pristine W(110), Cl atom (bonded to 3 W of the surface) of the adsorbed product of the step BCl3 → BCl2* + Cl*, coverage 0.88 per nm² | r²SCAN ΔSCF on r²SCAN+rVV10 geometries (remark: its lab check passed, but had no case like this; the product may have lower forms) | Cl 2p3/2 binding energy (referenced to the Fermi level, calibrated to one measured line): 199.64 eV
chlorinated m-HfO2(-111) slab with Cl densities of 2.3 nm⁻² (terminal) and 6.9 nm⁻² (bridging), surface Cl atom (bonded to H and Hf; donating an H bond to Cl; 0.9 Å above the adsorbate-free surface's top heavy atom) beside reacted HF (split into F (on Hf) and H (on Cl)), coverage 0.76 per nm² | HSE06 ΔSCF on r²SCAN+rVV10 geometries (remark: its lab check passed, but had no case like this; other products may be lower) | Cl 2p3/2 core-level binding energy (CLBE, from the surface's pre-adsorption vacuum level, aligned to one measured peak): 205.74 eV
clean anatase TiO2(101) surface, Cl atom (in Cl3Si; bonded to Si, and to Ti of the surface; one of 2 alike) of reacted SiCl4 (split into Cl3Si (on O and Ti) and Cl (on Ti)), coverage 0.86 per nm² | PBEsol ΔSCF on r²SCAN+rVV10 geometries (remark: its lab check passed, but had no case like this; other products may be lower) | Cl 2p3/2 core-level binding energy (CLBE, from the surface's pre-adsorption vacuum level, aligned to one measured peak): 205.53 eV
(101)-oriented α-cristobalite SiO2 with 4.9 × 10¹⁴ surface F atoms/cm², Cl atom (bonded to Ta; Cl-Ta 2.23 Å) of intact adsorbed TaCl5, coverage 0.61 per nm² | HSE06 ΔSCF on r²SCAN+rVV10 geometries (remark: its lab check passed, but had no case like this) | Cl 2p3/2 core-level binding energy (CLBE, from the surface's pre-adsorption vacuum level, aligned to one measured peak): 206.14 eV
pristine Pt(111), Cl atom (bonded to 3 Pt of the surface) of reacted HCl (split into Cl (on Pt) and H (on Pt)), coverage 0.94 per nm² | RPBE ΔSCF on r²SCAN+rVV10 geometries (remark: other products may be lower) | Cl 2p3/2 binding energy (referenced to the Fermi level, calibrated to one measured line): 198.55 eV
distorted form of the adsorbate-free c-TaN(100) surface, Cl atom (bonded to Ta of the surface; one of 2 alike) of reacted GeCl4 (split into Cl2Ge (on Ta) and 2 × Cl (on Ta)), coverage 0.65 per nm² | RPBE ΔSCF on r²SCAN+rVV10 geometries (remark: its lab check passed, but had no case like this; the thin slab distorts; the surface is metastable, as it has a lower form; the slab is probably too thin, so it may be 0.4 eV off; other products may be lower) | Cl 2p3/2 binding energy (referenced to the Fermi level, calibrated to one measured line): 198.39 eV
Si0.5Ge0.5(100)-(2×1):Cl with one Cl per dimer atom, surface Cl atom (bonded to Si, and to Hf of the adsorbate; 0.9 Å below the adsorbate-free surface's top heavy atom) beside intact adsorbed Hf(NMe2)4, coverage 0.82 per nm² | PBEsol ΔSCF on r²SCAN+rVV10 geometries (remark: its lab check passed, but had no case like this; one random arrangement of the alloy; at best metastable, as a reacted form is lower) | Cl 2p3/2 core-level binding energy (CLBE, from the surface's pre-adsorption vacuum level, aligned to one measured peak): 204.26 eV
pristine Ir(111), Cl atom (in Cl4Mo; bonded to Mo) of the adsorbed product of the step MoCl5 → MoCl4* + Cl*, coverage 0.98 per nm² | r²SCAN ΔSCF on r²SCAN+rVV10 geometries (remark: its lab check passed, but had no case like this; the product may have lower forms) | Cl 2p3/2 binding energy (referenced to the Fermi level, calibrated to one measured line): 197.79 eV
pristine Co(0001), Cl atom (bonded to 3 Co of the surface) of the adsorbed product of the step TaCl5 → TaCl4* + Cl*, coverage 1.19 per nm² | r²SCAN ΔSCF on r²SCAN+rVV10 geometries (remark: its lab check passed, but had no case like this; the product may have lower forms) | Cl 2p3/2 binding energy (referenced to the Fermi level, calibrated to one measured line): 198.63 eV
bare Pd(111), Cl atom (bonded to Hf) of intact adsorbed HfCl4, coverage 0.95 per nm² | RPBE ΔSCF on r²SCAN+rVV10 geometries (remark: its lab check passed, but had no case like this; a charge-transfer final state, so the main line may lie higher) | Cl 2p3/2 binding energy (referenced to the Fermi level, calibrated to one measured line): 197.83 eV
(OH + H)/AlN(10-10) (one Al-OH bond per top Al, one N-H bond per top N), Cl atom (bonded to Mo; one of 2 alike) of intact adsorbed MoO2Cl2, coverage 1.08 per nm² | PBEsol ΔSCF on r²SCAN+rVV10 geometries (remark: its lab check passed, but had no case like this; the surface is metastable, as it has a lower form) | Cl 2p3/2 core-level binding energy (CLBE, from the surface's pre-adsorption vacuum level, aligned to one measured peak): 203.46 eV
bare a-Al2O3, Cl atom (in BCl2; bonded to B, and to Al of the surface) of reacted BCl3 (split into BCl2 (on Al and O) and Cl (on Al)), coverage 0.90 per nm² | r²SCAN ΔSCF on r²SCAN+rVV10 geometries (remark: its lab check passed, but had no case like this; one small patch, and a learned potential made the glass; other products may be lower) | Cl 2p3/2 core-level binding energy (CLBE, from the surface's pre-adsorption vacuum level, aligned to one measured peak): 205.84 eV
clean C54 TiSi2(001) surface, Cl atom (bonded to Ti of the surface; one of 2 alike) of reacted MoOCl4 (split into Cl2Mo (on Si and Ti), O (on Si and Ti) and 2 × Cl (on Ti)), coverage 0.64 per nm² | RPBE ΔSCF on r²SCAN+rVV10 geometries (remark: its lab check passed, but had no case like this; the thin slab distorts; the surface is metastable, as it has a lower form; other products may be lower) | Cl 2p3/2 binding energy (referenced to the Fermi level, calibrated to one measured line): 197.95 eV
pristine Au(111), Cl atom (bonded to 3 Au of the surface) of the adsorbed product of the step TiCl4 → TiCl3* + Cl*, coverage 0.86 per nm² | r²SCAN ΔSCF on r²SCAN+rVV10 geometries (remark: its lab check passed, but had no case like this; the real surface's full reconstruction is left out; the product may have lower forms) | Cl 2p3/2 binding energy (referenced to the Fermi level, calibrated to one measured line): 197.39 eV